Simulation summary

Task: estimate the r²SCAN result for half-Heusler RhZrSb.
Answer: E_form -1.1 eV/atom